Task: estimate the r2SCAN+rVV10 result for a neutral Te interstitial in MgMnTeO6 in P312 (27-atom cell) (remark: not the ground state).
Answer: total magnetic moment per cell 7 μB and largest local magnetic moment (spin contribution) 2.348 μB

Q: What does PBEsol give for monoclinic ScTa4V7 in P2/m, monoclinic (far pair)?
A: The pairwise interaction energy ΔE_int (positive = repulsive) is -0.044 eV.

Q: What does r2SCAN+rVV10 give for the (001) facet of monoclinic Co2Fe8Si in C2/m, monoclinic (11.9 Å film)?
A: The near-Fermi-level density of states (DOS, window half-width ≈ 0.2 eV) is 0.611 states/eV per atom, the spin polarization near E_F is -42.27 % and the largest local magnetic moment (spin contribution) is 3.138 μB.

Q: What does LDA give for a substitutional Ni impurity at the Fe site (Ni_Fe) in tetragonal Fe2S2Tl in I4/mmm, tetragonal (1 in 10)?
A: The near-Fermi-level density of states (DOS, window half-width ≈ 0.4 eV) is 0.694 states/eV per atom.

Q: What does PET-OMat-S (machine-learned potential) give for tetragonal Au5Cu4Ge in P4/mmm, tetragonal?
A: The formation enthalpy is -0.03 eV atom⁻¹.

Task: estimate the r2SCAN result for forsterite (Mg2SiO4) in Pnma.
Answer: formation enthalpy -3.13 eV atom⁻¹
When it is measured, the formation enthalpy is -2174 kJ/mol (298 K).

Q: What does PET-OMat-S (machine-learned potential) give for the (100) facet of tetragonal As2Pd7Zr in I4/mmm, tetragonal (6.1 Å film)?
A: The γ_surf is 1.21 J/m2.

Q: What does HSE06 give for the (010) facet of monoclinic scandium(III) telluride in P2_1/m, monoclinic (6.1 Å film)?
A: The average nearest-neighbor distance ⟨d_NN⟩ is 2.758 Å, the separation of the film's two opposite outermost atomic planes is 5.062 Å and the smallest interatomic separation is 2.656 Å.

Task: estimate the HSE06 result for the (110) facet of tetragonal AuNiPt4 in P4/mmm, tetragonal (7.8 Å film).
Answer: electron work function 5.32 eV

Q: What does HSE06 give for hexagonal Ba4CuIrZn2 in P-6m2, hexagonal (remark: doubtful: it includes the strain energy of another functional's geometry)?
A: The formation enthalpy is -0.21 eV atom⁻¹.

Q: What does PBEsol+DMFT give for triclinic AgBrCl3Cu in P1, triclinic?
A: The largest paramagnetic-state d-shell local moment at long times is 0.014 μB, the largest unscreened (instantaneous) d-shell local moment is 0.190 μB and the quasiparticle mass renormalisation is 1.000.

Task: estimate the PBEsol result for the (100) facet of tetragonal GeLi2S4Sr in I-42m, tetragonal (13.0 Å film).
Answer: electron affinity χ 4.16 eV